Compound & System & Functional & Remark & Decadic logarithm of the Eyring–Polanyi rate per bond in s⁻¹ at 80 °C with etchant at 1 mol dm⁻³ \\
\hline
aqueous cleavage of the Si-O bond of Si(OSi(OH)3)2F-OSi(OH)3 (a cluster model of SiO2) by OH⁻ & 3 additional explicit water molecules, 1 M etchant, associative mechanism & r²SCAN-D4/SMD//B3LYP-D4 & this method missed its lab check; the change with temperature is unreliable & 4.1 \\